Calculated properties

At the r²SCAN+rVV10 level, Na₂HfSe₃ (Fddd) shows a net magnetization of 0.00 μ_B/atom.